* wurtzite GaN (P63mc), Al on Ga's site next to Fe on Ga's site, charge 0, spin 5/2, about C1 symmetry, nucleus: Ga with 4 N at 1.94 to 1.95 Å, 3.2 Å from the atom with the most spin, mean of 2 alike: HSE (remark: the sign means little, as η is near 1) ⁶⁹Ga quadrupolar coupling constant CQ 1.73 MHz, asymmetry parameter of the electric-field-gradient (EFG) tensor 1